Computed values

compound; space group; method; result
Pb3Bi; Pm-3m; linear response in LDA; largest Stoner product 0.24
zinc(II) selenide (ZnSe); -; r2SCAN; "p-type pinning level E_pin − E_VBM -0.49 eV; n-type Fermi-level pinning position below the conduction band edge -0.15 eV"